Calculated properties

With r2SCAN molecular dynamics, we obtain for one impact of a neutral 25 eV H atom on bare monoclinic HfO2(-111) (incident along the normal, on a line that passes 0.80 Å from O 1.2 Å below the top and 1.59 Å from Hf 1.2 Å below the top, slab at 0 K) (remark: the error in the total energy is over a tenth of the energy lost; the slab is thin for this impact; one trajectory, not a mean) a total kinetic energy of the atoms remaining at the end of the 93 fs trajectory of 0.44 eV, a potential energy change at the end of the simulation (93 fs) of 0.64 eV and a total energy absorbed by the damping that represents the bulk at the final time of 93 fs of 0.11 eV.
Calculations on one impact of a neutral 6.8 eV Xe atom on bare (111) face of Pt (impact at 30° to the surface normal on a slab at 0 K, incoming line at perpendicular distances of 1.38 and 1.69 Å from two uppermost Pt atoms) with r2SCAN molecular dynamics (remark: one trajectory, not a mean) yield a total kinetic energy of the atoms remaining at the end of the 419 fs trajectory of 1.54 eV, a potential energy change at the end of the simulation (419 fs) of 1.44 eV and a total energy absorbed by the damping that represents the bulk at the final time of 419 fs of 1.29 eV.
With r2SCAN molecular dynamics, we obtain for one impact of a neutral 5 eV H atom on bare W(110) (incident along the normal, aimed at a point 0.1 Å from the highest W atom, on a line that passes 0.10 Å from W at the top and 1.48 Å from W 2.1 Å below the top, slab at 0 K) (remark: one trajectory, not a mean; leaves out the loss to the electrons, which may be larger) a total kinetic energy of the atoms remaining at the end of the 74 fs trajectory of 0.01 eV, a potential energy change at the end of the simulation (74 fs) of 0.07 eV and a total energy absorbed by the damping that represents the bulk at the final time of 74 fs of 0.00 eV.
With r2SCAN molecular dynamics, we obtain for one impact of a neutral 25 eV Ar atom on MoS2 monolayer (incident along the normal, on a line that passes 0.98 Å from S at the top and 1.12 Å from Mo 1.6 Å below the top, slab at 0 K) (remark: one trajectory, not a mean) a total kinetic energy of the atoms remaining at the end of the 704 fs trajectory of 6.07 eV, a potential energy change at the end of the simulation (704 fs) of 8.87 eV and a total energy absorbed by the damping that represents the bulk at the final time of 704 fs of 6.00 eV.
Calculations on one impact of a neutral 25 eV H atom on bare Ru(0001) (incident along the normal, aimed at a point 0.1 Å from the highest Ru atom, on a line that passes 0.10 Å from Ru at the top and 1.48 Å from Ru 2.0 Å below the top, slab at 0 K) with r2SCAN molecular dynamics (remark: the pseudopotentials make the closest collision's repulsion too high; the error in the total energy is over a tenth of the energy lost; one trajectory, not a mean; leaves out the loss to the electrons, which may be larger) yield a total kinetic energy of the atoms remaining at the end of the 70 fs trajectory of 0.44 eV, a potential energy change at the end of the simulation (70 fs) of 0.53 eV and a total energy absorbed by the damping that represents the bulk at the final time of 70 fs of 0.00 eV.
With r2SCAN molecular dynamics, we obtain for one impact of a neutral 15 eV Ar atom on Si(100)-(2×1), with one F on each dimer atom (incident along the normal, on a line that passes 1.31 Å from Si 2.5 Å below the top and 0.63 Å from Si 3.9 Å below the top, slab at 0 K) (remark: one trajectory, not a mean) a total kinetic energy of the atoms remaining at the end of the 341 fs trajectory of 4.19 eV, a potential energy change at the end of the simulation (341 fs) of 5.15 eV and a total energy absorbed by the damping that represents the bulk at the final time of 341 fs of 2.86 eV.
Calculations on one impact of a neutral 5 eV H atom on restructured model of amorphous Si3N4 containing NH2 and NH (incident along the normal, on a line that passes 1.12 Å from N 4.2 Å below the top and 0.41 Å from Si 5.2 Å below the top, slab at 0 K) with r2SCAN molecular dynamics (remark: the total energy wasn't well conserved; the error in the total energy is over a tenth of the energy lost; one trajectory, not a mean; a learned potential made the glass) yield a total kinetic energy of the atoms remaining at the end of the 118 fs trajectory of 0.39 eV, a potential energy change at the end of the simulation (118 fs) of 0.30 eV and a total energy absorbed by the damping that represents the bulk at the final time of 118 fs of 0.13 eV.
With r2SCAN molecular dynamics, we obtain for one impact of a neutral 25 eV Ar atom on bare (111) face of Cu (incident along the normal, on a line that passes 1.39 Å from Cu at the top and 1.43 Å from Cu at the top, slab at 0 K) (remark: one trajectory, not a mean) a total kinetic energy of the atoms remaining at the end of the 271 fs trajectory of 3.86 eV, a potential energy change at the end of the simulation (271 fs) of 10.95 eV and a total energy absorbed by the damping that represents the bulk at the final time of 271 fs of 8.66 eV.
Calculations on one impact of a neutral 25 eV Ar atom on free sheet of graphene (incident along the normal, on a line that passes 1.10 Å from C at the top and 1.11 Å from C at the top, slab at 0 K) with r2SCAN molecular dynamics (remark: one trajectory, not a mean) yield a total kinetic energy of the atoms remaining at the end of the 158 fs trajectory of 11.12 eV, a potential energy change at the end of the simulation (158 fs) of 10.21 eV and a total energy absorbed by the damping that represents the bulk at the final time of 158 fs of 2.00 eV.
With r2SCAN molecular dynamics, we obtain for one impact of a neutral 25 eV H atom on bare (110) face of Mo (incident perpendicular to a 0 K slab, targeted 0.1 Å from the uppermost Mo atom, undeflected path passing 0.10 Å from a top Mo atom and 1.47 Å from one 2.1 Å below the top) (remark: one trajectory, not a mean; leaves out the loss to the electrons, which may be larger) a total kinetic energy of the atoms remaining at the end of the 70 fs trajectory of 0.35 eV, a potential energy change at the end of the simulation (70 fs) of 0.61 eV and a total energy absorbed by the damping that represents the bulk at the final time of 70 fs of 0.01 eV.
With r2SCAN molecular dynamics, we obtain for one impact of a neutral 25 eV Cl atom on rearranged form of amorphous SiO2 with F (incident along the normal, on a line that passes 0.56 Å from F 1.4 Å below the top and 0.92 Å from Si 2.3 Å below the top, slab at 0 K) (remark: the slab is thin for this impact; one trajectory, not a mean; a learned potential made the glass) a total kinetic energy of the atoms remaining at the end of the 246 fs trajectory of 5.60 eV, a potential energy change at the end of the simulation (246 fs) of 10.16 eV and a total energy absorbed by the damping that represents the bulk at the final time of 246 fs of 9.18 eV.
Calculations on one impact of a neutral 25 eV Ar atom on clean Si0.5Ge0.5(100)-p(2×2) surface with buckled dimers (incident along the normal, aimed at a point 0.1 Å from the middle of the widest gap between the top atoms, on a line that passes 0.51 Å from Ge 2.9 Å below the top and 1.52 Å from Ge 4.3 Å below the top, slab at 0 K) with r2SCAN molecular dynamics (remark: one trajectory, not a mean) yield a total kinetic energy of the atoms remaining at the end of the 527 fs trajectory of 4.39 eV, a potential energy change at the end of the simulation (527 fs) of 7.15 eV and a total energy absorbed by the damping that represents the bulk at the final time of 527 fs of 6.90 eV.